1. the reaction cyclo[CH(O)CH2CH2CHCHCH]* → chd* + O* on Ru(10-11), chd: 1,3-cyclohexadiene: r²SCAN+rVV10//rev-vdW-DF2 (remark: the same calculation in rev-vdW-DF2 missed its lab check) activation energy from the adsorbed reactant 0.57 eV
2. CH$_2$F$_2$(a) → CHF$_2$(a) + H(a) on the Rh(111) facet: optB88-vdW//rev-vdW-DF2 (remark: the same calculation in rev-vdW-DF2 missed its lab check) activation energy from the adsorbed reactant 0.77 eV, E$_{TS}$ − E(gas-phase reactant) 0.48 eV
3. the reaction PO* → O* + P* on Al/Co-terminated CoAl(110): r²SCAN+rVV10//rev-vdW-DF2 (remark: the same calculation in rev-vdW-DF2 missed its lab check; the slab's lower magnetic state isn't used) activation energy from the adsorbed reactant 0.26 eV
4. reaction SiOC(CH3)(CHC(CH3)(O))* → acac* + Si* on Si-terminated CoSi2(111), acac: acetylacetonate: RPBE//rev-vdW-DF2 activation energy from the adsorbed reactant 0.96 eV
5. CH$_3$C(O)CC(CH$_3$)O(a) → CH$_3$C(O)CC(CH$_2$)O(a) + H(a) on the Ir(211) facet: rev-vdW-DF2 (remark: this method missed its lab check; the barrier may be too low, as DFT didn't follow the whole path) activation energy from the adsorbed reactant 0.86 eV
6. the reaction C2H4* → 2 CH2* on Si/Ti-terminated Ti5Si3(0001): RPBE//rev-vdW-DF2 (remark: its magnetic state may differ from rev-vdW-DF2's; the program warned about an electronic state) activation energy from the adsorbed reactant 1.36 eV, E$_{TS}$ − E(gas-phase reactant) 0.29 eV
7. surface reaction SiCl$_2$N(CH$_3$)$_2$* → SiClN(CH$_3$)$_2$* + Cl* on the Si-terminated PtSi(011) surface (axes b < a < c): RPBE//rev-vdW-DF2 activation energy from the adsorbed reactant 0.69 eV
8. decomposition of adsorbed SiHN(C(CH$_3$)(NCH$_3$))(CH$_3$) to adsorbed SiN(C(CH$_3$)(NCH$_3$))(CH$_3$) and an adsorbed hydrogen atom on Si-terminated MnP-type RhSi(011) (lattice parameters b < a < c): optB88-vdW//rev-vdW-DF2 (remark: the same calculation in rev-vdW-DF2 missed its lab check) activation energy from the adsorbed reactant 0.42 eV
9. HCN(a) → CN(a) + H(a) on the Ni(111) facet: r²SCAN+rVV10//rev-vdW-DF2 (remark: the same calculation in rev-vdW-DF2 missed its lab check) activation energy from the adsorbed reactant 1.04 eV, E$_{TS}$ − E(gas-phase reactant) -0.88 eV
10. the reaction SiC* → C* + Si* on Ru/Si-terminated CsCl-type RuSi(110): optB88-vdW//rev-vdW-DF2 (remark: the same calculation in rev-vdW-DF2 missed its lab check) activation energy from the adsorbed reactant 0.67 eV
11. CCHCHCCHCC* dissociation into CHCCHCC* and CHC* on Mo(110): RPBE//rev-vdW-DF2 activation energy from the adsorbed reactant 1.09 eV
12. decomposition of adsorbed Al(CH$_3$)BrCl to adsorbed AlBrCl and adsorbed CH$_3$ on Al/Sc-terminated Al$_3$Sc(111): optB88-vdW//rev-vdW-DF2 (remark: the same calculation in rev-vdW-DF2 missed its lab check) activation energy from the adsorbed reactant 0.92 eV, E$_{TS}$ − E(gas-phase reactant) -0.97 eV